Simulation summary

crystal  space group  theory  result
Ni3Te4V  P-43m  r2SCAN meta-GGA  principal EFG component Vzz at the Ni site 0.54 ×10²¹ V/m²; EFG asymmetry parameter η at the Ni site 0.00; absolute value of the nuclear quadrupole coupling constant of nickel 2.10 MHz; position of the highest-frequency peak in the nickel NQR spectrum 1.05 MHz; principal EFG component Vzz at the V site 0.00 ×10²¹ V/m²; principal EFG component Vzz at the Te site -15.6 ×10²¹ V/m²
Hf2Zn  I4/mmm  r2SCAN meta-GGA  principal EFG component Vzz at the Hf site 1.60 ×10²¹ V/m²; EFG asymmetry parameter η at the Hf site 0.00; absolute value of the nuclear quadrupole coupling constant of hafnium 130 MHz; position of the highest-frequency peak in the hafnium NQR spectrum 27.9 MHz; principal EFG component Vzz at the Zn site -1.22 ×10²¹ V/m²; EFG asymmetry parameter η at the Zn site 0.00
NiP2RhSr  I-4m2  r2SCAN meta-GGA  principal EFG component Vzz at the Sr site -1.67 ×10²¹ V/m²; EFG asymmetry parameter η at the Sr site 0.00; absolute value of the nuclear quadrupole coupling constant of strontium 12.3 MHz; position of the highest-frequency peak in the strontium NQR spectrum 2.05 MHz; principal EFG component Vzz at the Ni site 2.21 ×10²¹ V/m²; EFG asymmetry parameter η at the Ni site 0.00
AgLaRhSn2  P4/nmm  r2SCAN meta-GGA  principal EFG component Vzz at the La site 6.91 ×10²¹ V/m²; EFG asymmetry parameter η at the La site 0.00; absolute value of the nuclear quadrupole coupling constant of lanthanum 34.4 MHz; position of the highest-frequency peak in the lanthanum NQR spectrum 7.38 MHz; principal EFG component Vzz at the Rh site -0.63 ×10²¹ V/m²; EFG asymmetry parameter η at the Rh site 0.00
BiLaSi  Cmcm  r2SCAN+rVV10  principal EFG component Vzz at the La site 4.70 ×10²¹ V/m²; EFG asymmetry parameter η at the La site 0.06; absolute value of the nuclear quadrupole coupling constant of lanthanum 23.4 MHz; position of the highest-frequency peak in the lanthanum NQR spectrum 5.02 MHz; principal EFG component Vzz at the Si site -2.39 ×10²¹ V/m²; EFG asymmetry parameter η at the Si site 0.73
C10H18Cl2N2O4Zn  C2/c  r2SCAN+rVV10  principal EFG component Vzz at the N site -2.47 ×10²¹ V/m²; EFG asymmetry parameter η at the N site 0.94; absolute value of the nuclear quadrupole coupling constant of nitrogen 1.22 MHz; position of the highest-frequency peak in the nitrogen NQR spectrum 1.20 MHz; principal EFG component Vzz at the Zn site -1.15 ×10²¹ V/m²; EFG asymmetry parameter η at the Zn site 0.64
Ag15In4Ga  P4/mmm  r2SCAN meta-GGA  principal EFG component Vzz at the Ga site 0.72 ×10²¹ V/m²; EFG asymmetry parameter η at the Ga site 0.00; absolute value of the nuclear quadrupole coupling constant of gallium 2.99 MHz; position of the highest-frequency peak in the gallium NQR spectrum 1.50 MHz
BiNbPd  I4/mmm  r2SCAN meta-GGA  principal EFG component Vzz at the Nb site -7.45 ×10²¹ V/m²; EFG asymmetry parameter η at the Nb site 0.05; absolute value of the nuclear quadrupole coupling constant of niobium 57.6 MHz; position of the highest-frequency peak in the niobium NQR spectrum 9.60 MHz; principal EFG component Vzz at the Pd site 0.67 ×10²¹ V/m²; EFG asymmetry parameter η at the Pd site 0.00
Ag3Al2La  Cmcm  r2SCAN meta-GGA  principal EFG component Vzz at the La site 3.73 ×10²¹ V/m²; EFG asymmetry parameter η at the La site 0.57; absolute value of the nuclear quadrupole coupling constant of lanthanum 18.6 MHz; position of the highest-frequency peak in the lanthanum NQR spectrum 3.85 MHz; principal EFG component Vzz at the Al site 0.74 ×10²¹ V/m²; EFG asymmetry parameter η at the Al site 0.81
IrSrZn3  P4/nmm  r2SCAN meta-GGA  principal EFG component Vzz at the Sr site 4.59 ×10²¹ V/m²; EFG asymmetry parameter η at the Sr site 0.00; absolute value of the nuclear quadrupole coupling constant of strontium 33.9 MHz; position of the highest-frequency peak in the strontium NQR spectrum 5.65 MHz
GaHfN2Ta2  P63/mmc  r2SCAN meta-GGA  principal EFG component Vzz at the N site -0.12 ×10²¹ V/m²; EFG asymmetry parameter η at the N site 0.00; absolute value of the nuclear quadrupole coupling constant of nitrogen 0.059 MHz; position of the highest-frequency peak in the nitrogen NQR spectrum 0.044 MHz
FeNi4  I4/m  r2SCAN meta-GGA  principal EFG component Vzz at the Fe site 0.25 ×10²¹ V/m²; EFG asymmetry parameter η at the Fe site 0.00; principal EFG component Vzz at the Ni site -1.73 ×10²¹ V/m²; EFG asymmetry parameter η at the Ni site 0.21; absolute value of the nuclear quadrupole coupling constant of nickel 6.79 MHz; position of the highest-frequency peak in the nickel NQR spectrum 3.42 MHz
PdTe6V  P-1  r2SCAN+rVV10  principal EFG component Vzz at the Pd site 1.90 ×10²¹ V/m²; EFG asymmetry parameter η at the Pd site 0.29; absolute value of the nuclear quadrupole coupling constant of palladium 30.4 MHz; position of the highest-frequency peak in the palladium NQR spectrum 8.97 MHz; principal EFG component Vzz at the V site -2.32 ×10²¹ V/m²; EFG asymmetry parameter η at the V site 0.98
Hg2InKSe4  I222  r2SCAN+rVV10  principal EFG component Vzz at the K site 0.63 ×10²¹ V/m²; EFG asymmetry parameter η at the K site 0.56; absolute value of the nuclear quadrupole coupling constant of potassium 0.925 MHz; position of the highest-frequency peak in the potassium NQR spectrum 0.486 MHz; principal EFG component Vzz at the In site -0.49 ×10²¹ V/m²; EFG asymmetry parameter η at the In site 0.76
La2ZnMnO6  C2/m  r2SCAN+U  principal EFG component Vzz at the La site -9.89 ×10²¹ V/m²; EFG asymmetry parameter η at the La site 0.75; absolute value of the nuclear quadrupole coupling constant of lanthanum 49.3 MHz; position of the highest-frequency peak in the lanthanum NQR spectrum 9.92 MHz; principal EFG component Vzz at the Zn site -0.54 ×10²¹ V/m²; EFG asymmetry parameter η at the Zn site 0.69
Br8CsK2V  P2/m  r2SCAN+rVV10  principal EFG component Vzz at the Cs site 3.00 ×10²¹ V/m²; EFG asymmetry parameter η at the Cs site 0.16; absolute value of the nuclear quadrupole coupling constant of cesium 0.249 MHz; position of the highest-frequency peak in the cesium NQR spectrum 0.053 MHz; principal EFG component Vzz at the K site -1.01 ×10²¹ V/m²; EFG asymmetry parameter η at the K site 0.25
Al2MgY  P4/mmm  r2SCAN meta-GGA  principal EFG component Vzz at the Y site -1.33 ×10²¹ V/m²; EFG asymmetry parameter η at the Y site 0.00; principal EFG component Vzz at the Mg site 0.47 ×10²¹ V/m²; EFG asymmetry parameter η at the Mg site 0.00; absolute value of the nuclear quadrupole coupling constant of magnesium 2.27 MHz; position of the highest-frequency peak in the magnesium NQR spectrum 0.682 MHz
Au2MgPd6  P42/mnm  r2SCAN meta-GGA  principal EFG component Vzz at the Mg site 0.09 ×10²¹ V/m²; EFG asymmetry parameter η at the Mg site 0.77; absolute value of the nuclear quadrupole coupling constant of magnesium 0.447 MHz; position of the highest-frequency peak in the magnesium NQR spectrum 0.123 MHz
TiNbGe  P4/nmm  r2SCAN meta-GGA  principal EFG component Vzz at the Ti site -0.97 ×10²¹ V/m²; EFG asymmetry parameter η at the Ti site 0.20; absolute value of the nuclear quadrupole coupling constant of titanium 5.77 MHz; position of the highest-frequency peak in the titanium NQR spectrum 1.23 MHz; principal EFG component Vzz at the Nb site -7.66 ×10²¹ V/m²; EFG asymmetry parameter η at the Nb site 0.01
manganese(III) sulfide  P-31c  r2SCAN meta-GGA  principal EFG component Vzz at the S site -4.01 ×10²¹ V/m²; EFG asymmetry parameter η at the S site 0.79; absolute value of the nuclear quadrupole coupling constant of sulfur 6.73 MHz; position of the highest-frequency peak in the sulfur NQR spectrum 3.70 MHz
Br2Cl2Rb2Sn  I4/mmm  r2SCAN+rVV10  principal EFG component Vzz at the Br site 10.5 ×10²¹ V/m²; EFG asymmetry parameter η at the Br site 0.00; absolute value of the nuclear quadrupole coupling constant of bromine 78.3 MHz; position of the highest-frequency peak in the bromine NQR spectrum 39.1 MHz; principal EFG component Vzz at the Cl site 9.03 ×10²¹ V/m²; EFG asymmetry parameter η at the Cl site 0.23
Fe(SeO4)Cl  P4/nmm  r2SCAN+U  principal EFG component Vzz at the Fe site 6.02 ×10²¹ V/m²; EFG asymmetry parameter η at the Fe site 0.00; principal EFG component Vzz at the Se site 4.05 ×10²¹ V/m²; EFG asymmetry parameter η at the Se site 0.00; principal EFG component Vzz at the Cl site 17.9 ×10²¹ V/m²; EFG asymmetry parameter η at the Cl site 0.00
FeSiZr  P4/nmm  r2SCAN meta-GGA  principal EFG component Vzz at the Zr site -1.21 ×10²¹ V/m²; EFG asymmetry parameter η at the Zr site 0.00; absolute value of the nuclear quadrupole coupling constant of zirconium 5.15 MHz; position of the highest-frequency peak in the zirconium NQR spectrum 1.55 MHz; principal EFG component Vzz at the Fe site -0.38 ×10²¹ V/m²; EFG asymmetry parameter η at the Fe site 0.00
KLi2SbS4  I-42m  r2SCAN meta-GGA  principal EFG component Vzz at the K site 0.44 ×10²¹ V/m²; EFG asymmetry parameter η at the K site 0.00; absolute value of the nuclear quadrupole coupling constant of potassium 0.639 MHz; position of the highest-frequency peak in the potassium NQR spectrum 0.320 MHz; principal EFG component Vzz at the Li site 0.158 ×10²¹ V/m²; EFG asymmetry parameter η at the Li site 0.00